PBEsol on HSE06 geometries gives the Si–W complex (Si_Hf–W_Hf) in monoclinic hafnium oxide in P2_1/c, No. 14 (charge 0, spin 1, about C1 symmetry, nucleus: O with 1 W at 2.03 Å and 2 Hf at 2.05 to 2.14 Å, 2.03 Å from the atom with the most spin) an isotropic ¹⁷O hyperfine constant A_iso of -2.04 MHz, an anisotropic ¹⁷O hyperfine coupling constant b (A∥ = a + 2b) of -2.47 MHz, a ¹⁷O CQ of 1.91 MHz and a spin density integrated over the atom's Voronoi cell of 0.048 electrons.
PBEsol predicts that the band of the Si-O stretch of OH bonded to Si (mixed with the bend of OH bonded to Si; motion of the slab's own bonds; the lower in wavenumber of 2 such; 2 modes per cell) at the reacting site before the step O-SiMe3* + ZrCp(NMe2)3 → O-Zr(C5H5)(NMe2)2* + SiMe3(NMe2) (earlier: SiMe3(NMe2) binds at O-H and loses NMe2 as HNMe2) on α-cristobalite SiO2(101) with a single-silanol density of 4.9 nm⁻² (1.6 nm² cell) (remark: not checked against measurements; rough, from few k-points) has a sum of the two in-plane components of the infrared intensity per cell of 300 km/mol.